| compound | system | theory | remark | mean Bader charge on Si atoms [e] | mean Bader charge on Zr atoms [e] | mean Bader charge on O atoms [e] |
|---|---|---|---|---|---|---|
| Si-doped monoclinic ZrO₂ (P21/c) with 12.5% of the cations substituted and the dopants clustered on neighboring sites | Zr₂₈Si₄O₆₄ supercell, zero stress | r²SCAN+rVV10 | the monoclinic phase is strongly distorted | 3.31 | 2.68 | -1.38 |